First-principles data

a (110)-oriented Ni3Cd2Sn2 surface (space group C2/m, monoclinic) (t_film = 3.9 Å) was studied in LDA, where its work function Φ equals 4.3 eV.
Within LDA, a (010)-oriented AuAl surface (space group P2_1/m, monoclinic) (t_film = 7.0 Å) is found to have a work function Φ of 4.5 eV.
Within PBE, a (100)-cut slab of VO2 (~11 Å thick, outermost O replaced by S) (remark: doubtful) is found to have a work function Φ of 5.6 eV.
Within PBE, a neutral vacancy on the Hf sublattice (V_Hf) in a sheet of HfS2 (36-atom supercell) is found to have a work function Φ of 6.4 eV.
a (001)-oriented ordered CoGe0.5Si0.5 surface (space group P2_1, monoclinic) (t_film = 4.5 Å) was studied in PBE, where its work function Φ equals 4.6 eV.
a (11-20)-oriented ZrRuN2 surface (space group R-3m, rhombohedral) (t_film = 9.9 Å) was studied in PBEsol, where its work function Φ equals 3.9 eV.
a (110)-oriented fcc Co surface (t_film = 7.5 Å) was studied in r2SCAN+rVV10, where its work function Φ equals 4.6 eV. When Co (fcc, Fm-3m) is measured, the work function is 5 eV.
a (11-20)-oriented NiPt surface (space group P-6m2, hexagonal) (t_film = 9.5 Å) was studied in PBE, where its work function Φ equals 4.9 eV.
a (100)-oriented MnP-type NiSi surface (space group Pnma, orthorhombic) (t_film = 7.7 Å) was studied in PBE, where its work function Φ equals 4.8 eV. When NiSi (Pnma) is measured, the work function is 4.84 eV (approximate value).
An atomically thin sheet of TiSn2Se6 (space group R-3, rhombohedral) (1L) was studied in rev-vdW-DF2, where its work function Φ equals 6.1 eV.
a (001)-oriented AgCu2Sn surface (space group Cmcm, orthorhombic) (t_film = 6.6 Å) was studied in BLYP, where its work function Φ equals 4.1 eV.
The (100) surface of MgCdZnO3 (space group P21/m) (16.4 Å film) was studied in BLYP, where its work function Φ equals 4.6 eV.
a (10-10)-oriented hcp Os surface (t_film = 11.8 Å) was studied in rev-vdW-DF2, where its work function Φ equals 4.9 eV. Experiment gives the (10-10) surface of Os (P63/mmc) a work function of 5.34 eV (single crystal, (10-10) face).
a (101)-oriented Co2B surface (space group I4/mcm, tetragonal) (t_film = 4.8 Å) was studied in PBEsol, where its work function Φ equals 4.9 eV.
The (11-20) surface of TiTaNbC3 (space group P3m1) (6.2 Å film) was studied in PBE, where its work function Φ equals 4.0 eV.
Within PBEsol, a (11-20)-oriented ordered In0.5Ga0.5N surface (space group R-3m, rhombohedral) (t_film = 7.8 Å) is found to have a work function Φ of 4.5 eV.